Q: What does HSE06 on r2SCAN geometries give for an O atom (bonded to 2 In and 2 Zn; 3.53 Å from the defect) at an O vacancy (charge +2; the missing O was bonded to 1 In and 2 Ga; nearest metals Ga at 2.4 Å, Zn at 2.7 Å, Ga at 2.7 Å, In at 2.8 Å and Zn at 2.8 Å) in amorphous InGaZnO4 (cooled at 3 K/ps) (remark: such values missed their lab check; a learned potential made the glass)?
A: The ¹⁷O quadrupolar coupling constant C_Q is 2.30 MHz.